At the DFT-HSE06 level, Al on Hf's site next to N on O's site in HfO2 (space group Pca21) (charge +3, spin 1/2, on the O site with 3 Hf at a mean 2.10 Å, about C1 symmetry, nucleus: Hf with 7 O at 2.08 to 2.28 Å, 3.01 Å from the atom with the most spin) (remark: the electron may be partly the host's own; the isotropic part lacks core polarization) shows a principal ¹⁷⁷Hf hyperfine value (smallest in size) of 4.79 MHz, a principal ¹⁷⁷Hf hyperfine value (middle in size) of 5.04 MHz and a principal ¹⁷⁷Hf hyperfine value (largest in size) of 7.60 MHz. At the DFT-HSE06 level, a substitutional tungsten impurity at the hafnium site adjacent to an oxygen vacancy (WHf–VO) in HfZrO<sub>4</sub> (HZO) (space group Pc) (polar orthorhombic phase, Hf and Zr in alternate (001) planes, charge 0, spin 1, on the O site with 2 Hf and 2 Zr at a mean 2.19 Å, about C1 symmetry, nucleus: Hf with 7 O at 2.05 to 2.25 Å, 3.49 Å from the atom with the most spin) (remark: hardly checked against measurements for such a metal; the isotropic part lacks core polarization) shows a principal ¹⁷⁷Hf hyperfine value (smallest in size) of 6.70 MHz, a principal ¹⁷⁷Hf hyperfine value (middle in size) of 7.04 MHz and a principal ¹⁷⁷Hf hyperfine value (largest in size) of 8.07 MHz.